Simulation summary

When Cr2Re3 (P4/mmm, tetragonal) is calculated with DFT-HSE06 (remark: doubtful: it includes the strain energy of another functional's geometry), the formation enthalpy is 0.43 eV atom⁻¹.
When CuGeNS (R3m, rhombohedral) is calculated with DFT-HSE06 (remark: doubtful: it includes the strain energy of another functional's geometry), the formation enthalpy is 0.74 eV atom⁻¹.
We ran r2SCAN-L on Mo4ZrSe10 (P-3m1, trigonal) (remark: doubtful: it includes the strain energy of another functional's geometry) and found that its formation enthalpy is -0.62 eV atom⁻¹.
When Mo2SSeTe2 (R3m) is calculated with DFT (LDA) (remark: doubtful: it includes the strain energy of another functional's geometry), the formation enthalpy is -0.55 eV atom⁻¹.
When ordered TiW0.5Mo0.5S4 (Pmm2, orthorhombic) is calculated with rev-vdW-DF2, the formation enthalpy is -1.15 eV atom⁻¹.
We ran MACE-MPA-0 (machine-learned potential) on SrTiNiAs2 (F222) and found that its formation enthalpy is -0.82 eV atom⁻¹.
When Sc4P2Se3 (C2/m, monoclinic) is calculated with DFT-r2SCAN, the formation enthalpy is -1.68 eV atom⁻¹.
When ordered CaMg0.5Hg0.5Sb2 (I-4m2, tetragonal) is calculated with MACE-MPA-0 (machine-learned potential), the formation enthalpy is -0.54 eV atom⁻¹.